First-principles data

tetragonal neptunium selenide (Np2Se5) in P4_2/nmc, (001) slab, 10.3-Å-thick slab by HSE06 => calculated band gap 0.0 eV
cubic Ti-Ir-Zn compound TiIrZn2 in F-43m by r²SCAN => calculated band gap 0.0 eV
CaGa2SiN4 in I-42m, (100) surface, 12.3 Å film by HSE06 => calculated band gap 1.5 eV
monoclinic calcium palladium arsenide (Ca3Pd2As4) in C2/m, (001) slab, 16.1-Å-thick slab by r²SCAN+SOC => calculated band gap 0.0 eV
tetragonal V-Fe compound V3Fe2 in P4/mmm, (101) slab, 11.2-Å-thick slab by r²SCAN (remark: doubtful) => calculated band gap 0.0 eV
Cu5Zn2Al, (100) film, about 7 Å thick ({110} on the underlying tetragonal axes), with Ga for the outermost Al by GGA-PBEsol => calculated band gap 0.0 eV
tetragonal Hf-Zn compound Hf5Zn in P4/mmm, (110) slab, 4.4-Å-thick slab by r²SCAN => calculated band gap 0.0 eV
rhombohedral Ba-Rh-Cu compound BaRhCu2 in R3m, (11-20) slab, 4.3-Å-thick slab by HSEsol+SOC => calculated band gap 0.0 eV